Computed values

Sr2CaNAs [Imma] by HSE (remark: doubtful: it includes the strain energy of another functional's geometry) => energy of formation -1.02 eV per atom
CsAgC2 [P42/mmc] by PET-MAD-S 1.6 (machine-learned potential) => energy of formation 0.27 eV per atom
Al3 Ta2 [#63], at 5 GPa by GGA-PBEsol => volume 15.7 Å³ per atom
Hf2 Rh1 V3 [#166] by r²SCAN+SOC => volume 16.1 Å³ per atom